Calculated properties

According to r²SCAN + spin-orbit coupling, hole carriers in Si2BP in #122 (remark: The undoped crystal's own electrons and holes change the coefficient by 10 μV/K or more up to 10¹⁸ per cm³ at 600 K and up to 10¹⁹ at 900 K, and the second set's often at heavier doping and lower temperature too. Those values hang on the gap, and on giving electrons and holes the same relaxation time. r2SCAN usually makes a gap too narrow. HSE06 gives these bands a gap of 0.93 eV) has a S at carrier concentration 1e+18 cm⁻³ and T = 900 K of 68 uV/K, a S at carrier concentration 1e+19 cm⁻³ and T = 900 K of 358 uV/K, a S at carrier concentration 1e+20 cm⁻³ and T = 900 K of 278 uV/K and a S at carrier concentration 1e+21 cm⁻³ and T = 900 K of 117 uV/K.

According to r²SCAN + spin-orbit coupling, n-type conduction in Li2VO2(PO4) in #33 (remark: The electrons are so heavy that they may hop rather than move in bands, which the calculation assumes) has a S at carrier concentration 1e+18 cm⁻³ and T = 900 K of -827 uV/K, a S at carrier concentration 1e+19 cm⁻³ and T = 900 K of -629 uV/K, a S at carrier concentration 1e+20 cm⁻³ and T = 900 K of -430 uV/K and a S at carrier concentration 1e+21 cm⁻³ and T = 900 K of -230 uV/K.

According to r²SCAN + spin-orbit coupling, holes in KSbF6 in P42/mcm (remark: The holes are so heavy that they may hop rather than move in bands, which the calculation assumes) has a S at carrier concentration 1e+18 cm⁻³ and T = 900 K of 922 uV/K, a S at carrier concentration 1e+19 cm⁻³ and T = 900 K of 723 uV/K, a S at carrier concentration 1e+20 cm⁻³ and T = 900 K of 525 uV/K and a S at carrier concentration 1e+21 cm⁻³ and T = 900 K of 327 uV/K.

According to r²SCAN + spin-orbit coupling, hole carriers in SrCa5S6 in #12 has a S at carrier concentration 1e+18 cm⁻³ and T = 900 K of 713 uV/K, a S at carrier concentration 1e+19 cm⁻³ and T = 900 K of 515 uV/K, a S at carrier concentration 1e+20 cm⁻³ and T = 900 K of 321 uV/K and a S at carrier concentration 1e+21 cm⁻³ and T = 900 K of 148 uV/K.

According to HSE06 + spin-orbit coupling, n-type conduction in YNbO4 in #13 has a S at carrier concentration 1e+18 cm⁻³ and T = 900 K of -785 uV/K, a S at carrier concentration 1e+19 cm⁻³ and T = 900 K of -586 uV/K, a S at carrier concentration 1e+20 cm⁻³ and T = 900 K of -389 uV/K and a S at carrier concentration 1e+21 cm⁻³ and T = 900 K of -197 uV/K.

At the r²SCAN + spin-orbit coupling level, hole carriers in alpha-AuSe (remark: The undoped crystal's own electrons and holes change the coefficient by 10 μV/K or more up to 10²¹ per cm³ at 300 K, up to 10²¹ at 600 K and up to 10²¹ at 900 K, and the second set's often at heavier doping and lower temperature too. Those values, of which some even have their sign reversed, hang on the overlap, and on giving electrons and holes the same relaxation time. r2SCAN can close a real gap. HSE06 gives these bands no gap) shows a S at carrier concentration 1e+18 cm⁻³ and T = 900 K of -21 uV/K, a S at carrier concentration 1e+19 cm⁻³ and T = 900 K of -20 uV/K, a S at carrier concentration 1e+20 cm⁻³ and T = 900 K of -18 uV/K and a S at carrier concentration 1e+21 cm⁻³ and T = 900 K of 10 uV/K.

According to r²SCAN + spin-orbit coupling, holes in Sr2CaMoO6 in P21/c (remark: The holes are so heavy that they may hop rather than move in bands, which the calculation assumes) has a S at carrier concentration 1e+18 cm⁻³ and T = 900 K of 906 uV/K, a S at carrier concentration 1e+19 cm⁻³ and T = 900 K of 708 uV/K, a S at carrier concentration 1e+20 cm⁻³ and T = 900 K of 510 uV/K and a S at carrier concentration 1e+21 cm⁻³ and T = 900 K of 312 uV/K.

According to r²SCAN + spin-orbit coupling, hole carriers in SrAl2Ge2O8 in #147 (remark: The holes are so heavy that they may hop rather than move in bands, which the calculation assumes) has a S at carrier concentration 1e+18 cm⁻³ and T = 900 K of 869 uV/K, a S at carrier concentration 1e+19 cm⁻³ and T = 900 K of 670 uV/K, a S at carrier concentration 1e+20 cm⁻³ and T = 900 K of 472 uV/K and a S at carrier concentration 1e+21 cm⁻³ and T = 900 K of 277 uV/K.

According to HSE06 + spin-orbit coupling, hole carriers in SrMg2Bi2 in #164 has a S at carrier concentration 1e+18 cm⁻³ and T = 900 K of 73 uV/K, a S at carrier concentration 1e+19 cm⁻³ and T = 900 K of 317 uV/K and a S at carrier concentration 1e+20 cm⁻³ and T = 900 K of 158 uV/K.

At the HSE06 + spin-orbit coupling level, electrons in thortveitite (Sc2Si2O7) in C2/m shows a S at carrier concentration 1e+18 cm⁻³ and T = 900 K of -720 uV/K, a S at carrier concentration 1e+19 cm⁻³ and T = 900 K of -522 uV/K, a S at carrier concentration 1e+20 cm⁻³ and T = 900 K of -326 uV/K and a S at carrier concentration 1e+21 cm⁻³ and T = 900 K of -144 uV/K.

At the HSE06 + spin-orbit coupling level, n-type conduction in KP in #19 shows a S at carrier concentration 1e+18 cm⁻³ and T = 900 K of -623 uV/K, a S at carrier concentration 1e+19 cm⁻³ and T = 900 K of -425 uV/K, a S at carrier concentration 1e+20 cm⁻³ and T = 900 K of -234 uV/K and a S at carrier concentration 1e+21 cm⁻³ and T = 900 K of -84 uV/K.

At the HSE06 + spin-orbit coupling level, n-type conduction in Zn3Mo2O9 in #11 (remark: The electrons are so heavy that they may hop rather than move in bands, which the calculation assumes) shows a S at carrier concentration 1e+18 cm⁻³ and T = 900 K of -792 uV/K, a S at carrier concentration 1e+19 cm⁻³ and T = 900 K of -594 uV/K, a S at carrier concentration 1e+20 cm⁻³ and T = 900 K of -396 uV/K and a S at carrier concentration 1e+21 cm⁻³ and T = 900 K of -199 uV/K.

According to HSE06 + spin-orbit coupling, holes in CaB2S3O13 in P21/m (remark: The holes are so heavy that they may hop rather than move in bands, which the calculation assumes) has a S at carrier concentration 1e+18 cm⁻³ and T = 900 K of 852 uV/K, a S at carrier concentration 1e+19 cm⁻³ and T = 900 K of 653 uV/K, a S at carrier concentration 1e+20 cm⁻³ and T = 900 K of 455 uV/K and a S at carrier concentration 1e+21 cm⁻³ and T = 900 K of 258 uV/K.

At the HSE06 + spin-orbit coupling level, hole carriers in BiMg2ScO6 in #146 shows a S at carrier concentration 1e+18 cm⁻³ and T = 900 K of 894 uV/K, a S at carrier concentration 1e+19 cm⁻³ and T = 900 K of 696 uV/K, a S at carrier concentration 1e+20 cm⁻³ and T = 900 K of 497 uV/K and a S at carrier concentration 1e+21 cm⁻³ and T = 900 K of 299 uV/K.

According to r²SCAN + spin-orbit coupling, n-type conduction in BaSn2O2(OH)2 in #11 has a S at carrier concentration 1e+18 cm⁻³ and T = 900 K of -688 uV/K, a S at carrier concentration 1e+19 cm⁻³ and T = 900 K of -490 uV/K, a S at carrier concentration 1e+20 cm⁻³ and T = 900 K of -296 uV/K and a S at carrier concentration 1e+21 cm⁻³ and T = 900 K of -127 uV/K.

According to HSE06 + spin-orbit coupling, hole carriers in alpha-Zn3V2O8 has a S at carrier concentration 1e+18 cm⁻³ and T = 900 K of 771 uV/K, a S at carrier concentration 1e+19 cm⁻³ and T = 900 K of 573 uV/K, a S at carrier concentration 1e+20 cm⁻³ and T = 900 K of 377 uV/K and a S at carrier concentration 1e+21 cm⁻³ and T = 900 K of 195 uV/K.

According to r²SCAN + spin-orbit coupling, hole carriers in hexagonal elpasolite Cs2NaAlF6 in #166 (remark: The holes are so heavy that they may hop rather than move in bands, which the calculation assumes) has a S at carrier concentration 1e+18 cm⁻³ and T = 900 K of 951 uV/K, a S at carrier concentration 1e+19 cm⁻³ and T = 900 K of 753 uV/K, a S at carrier concentration 1e+20 cm⁻³ and T = 900 K of 555 uV/K and a S at carrier concentration 1e+21 cm⁻³ and T = 900 K of 358 uV/K.

At the r²SCAN + spin-orbit coupling level, hole carriers in W3MoSe8 in #187 (remark: The undoped crystal's own electrons and holes change the coefficient by 10 μV/K or more up to 10¹⁸ per cm³ at 900 K, and the second set's often at heavier doping and lower temperature too. Those values hang on the gap, and on giving electrons and holes the same relaxation time. r2SCAN usually makes a gap too narrow. HSE06 gives these bands a gap of 1.31 eV) shows a S at carrier concentration 1e+18 cm⁻³ and T = 900 K of 478 uV/K, a S at carrier concentration 1e+19 cm⁻³ and T = 900 K of 464 uV/K, a S at carrier concentration 1e+20 cm⁻³ and T = 900 K of 273 uV/K and a S at carrier concentration 1e+21 cm⁻³ and T = 900 K of 102 uV/K.

At the HSE06 + spin-orbit coupling level, hole carriers in BaTeO3 in #11 shows a S at carrier concentration 1e+18 cm⁻³ and T = 900 K of 778 uV/K, a S at carrier concentration 1e+19 cm⁻³ and T = 900 K of 579 uV/K, a S at carrier concentration 1e+20 cm⁻³ and T = 900 K of 380 uV/K and a S at carrier concentration 1e+21 cm⁻³ and T = 900 K of 180 uV/K.

According to HSE06 + spin-orbit coupling, holes in BiB3O6 in Pca21 has a S at carrier concentration 1e+18 cm⁻³ and T = 900 K of 807 uV/K, a S at carrier concentration 1e+19 cm⁻³ and T = 900 K of 609 uV/K, a S at carrier concentration 1e+20 cm⁻³ and T = 900 K of 411 uV/K and a S at carrier concentration 1e+21 cm⁻³ and T = 900 K of 215 uV/K.

According to HSE06 + spin-orbit coupling, n-type conduction in beta-PbF2 has a S at carrier concentration 1e+18 cm⁻³ and T = 900 K of -726 uV/K, a S at carrier concentration 1e+19 cm⁻³ and T = 900 K of -528 uV/K, a S at carrier concentration 1e+20 cm⁻³ and T = 900 K of -331 uV/K and a S at carrier concentration 1e+21 cm⁻³ and T = 900 K of -149 uV/K.

At the r²SCAN + spin-orbit coupling level, n-type conduction in Cu2BeSiS4 in #121 shows a S at carrier concentration 1e+18 cm⁻³ and T = 900 K of -752 uV/K, a S at carrier concentration 1e+19 cm⁻³ and T = 900 K of -554 uV/K, a S at carrier concentration 1e+20 cm⁻³ and T = 900 K of -361 uV/K and a S at carrier concentration 1e+21 cm⁻³ and T = 900 K of -193 uV/K.

According to r²SCAN + spin-orbit coupling, hole carriers in TlCuPS3 in #14 (remark: The holes are so heavy that they may hop rather than move in bands, which the calculation assumes) has a S at carrier concentration 1e+18 cm⁻³ and T = 900 K of 815 uV/K, a S at carrier concentration 1e+19 cm⁻³ and T = 900 K of 617 uV/K, a S at carrier concentration 1e+20 cm⁻³ and T = 900 K of 418 uV/K and a S at carrier concentration 1e+21 cm⁻³ and T = 900 K of 222 uV/K.

At the r²SCAN + spin-orbit coupling level, electrons in AgAlS2 in P3m1 shows a S at carrier concentration 1e+18 cm⁻³ and T = 900 K of -682 uV/K, a S at carrier concentration 1e+19 cm⁻³ and T = 900 K of -484 uV/K, a S at carrier concentration 1e+20 cm⁻³ and T = 900 K of -292 uV/K and a S at carrier concentration 1e+21 cm⁻³ and T = 900 K of -119 uV/K.

At the r²SCAN + spin-orbit coupling level, n-type conduction in HfAs2 in #62 (remark: The undoped crystal's own electrons and holes change the coefficient by 10 μV/K or more up to 10²¹ per cm³ at 300 K, up to 10²¹ at 600 K and up to 10²¹ at 900 K, and the second set's often at heavier doping and lower temperature too. Those values hang on the overlap, and on giving electrons and holes the same relaxation time. r2SCAN can close a real gap) shows a S at carrier concentration 1e+18 cm⁻³ and T = 900 K of -10 uV/K, a S at carrier concentration 1e+19 cm⁻³ and T = 900 K of -11 uV/K, a S at carrier concentration 1e+20 cm⁻³ and T = 900 K of -17 uV/K and a S at carrier concentration 1e+21 cm⁻³ and T = 900 K of -48 uV/K.

According to r²SCAN + spin-orbit coupling, holes in BaCd2Ge2 in I4/mmm (remark: The undoped crystal's own electrons and holes change the coefficient by 10 μV/K or more up to 10²¹ per cm³ at 300 K, up to 10²¹ at 600 K and up to 10²¹ at 900 K, and the second set's often at heavier doping and lower temperature too. Those values, of which some even have their sign reversed, hang on the overlap, and on giving electrons and holes the same relaxation time. r2SCAN can close a real gap) has a S at carrier concentration 1e+18 cm⁻³ and T = 900 K of -7 uV/K, a S at carrier concentration 1e+19 cm⁻³ and T = 900 K of -7 uV/K, a S at carrier concentration 1e+20 cm⁻³ and T = 900 K of -5 uV/K and a S at carrier concentration 1e+21 cm⁻³ and T = 900 K of 8 uV/K.

At the HSE06 + spin-orbit coupling level, electrons in Ag2HfF6 in P-62m shows a S at carrier concentration 1e+18 cm⁻³ and T = 900 K of -561 uV/K, a S at carrier concentration 1e+19 cm⁻³ and T = 900 K of -364 uV/K and a S at carrier concentration 1e+20 cm⁻³ and T = 900 K of -177 uV/K.

At the HSE06 + spin-orbit coupling level, n-type conduction in SrGe2O5 in #15 shows a S at carrier concentration 1e+18 cm⁻³ and T = 900 K of -502 uV/K, a S at carrier concentration 1e+19 cm⁻³ and T = 900 K of -306 uV/K and a S at carrier concentration 1e+20 cm⁻³ and T = 900 K of -131 uV/K.

According to r²SCAN + spin-orbit coupling, n-type conduction in BaSr2O3 in #164 has a S at carrier concentration 1e+18 cm⁻³ and T = 900 K of -668 uV/K, a S at carrier concentration 1e+19 cm⁻³ and T = 900 K of -470 uV/K, a S at carrier concentration 1e+20 cm⁻³ and T = 900 K of -275 uV/K and a S at carrier concentration 1e+21 cm⁻³ and T = 900 K of -105 uV/K.

At the HSE06 + spin-orbit coupling level, n-type conduction in YZnSn in #194 shows a S at carrier concentration 1e+18 cm⁻³ and T = 900 K of -26 uV/K, a S at carrier concentration 1e+19 cm⁻³ and T = 900 K of -26 uV/K, a S at carrier concentration 1e+20 cm⁻³ and T = 900 K of -26 uV/K and a S at carrier concentration 1e+21 cm⁻³ and T = 900 K of -27 uV/K.

At the HSE06 + spin-orbit coupling level, n-type conduction in AgCd2AlTe4 in #121 shows a S at carrier concentration 1e+18 cm⁻³ and T = 900 K of -377 uV/K, a S at carrier concentration 1e+19 cm⁻³ and T = 900 K of -192 uV/K and a S at carrier concentration 1e+20 cm⁻³ and T = 900 K of -77 uV/K.

At the r²SCAN + spin-orbit coupling level, hole carriers in SrCa(O2)2 in #12 shows a S at carrier concentration 1e+18 cm⁻³ and T = 900 K of 836 uV/K, a S at carrier concentration 1e+19 cm⁻³ and T = 900 K of 638 uV/K, a S at carrier concentration 1e+20 cm⁻³ and T = 900 K of 439 uV/K and a S at carrier concentration 1e+21 cm⁻³ and T = 900 K of 242 uV/K.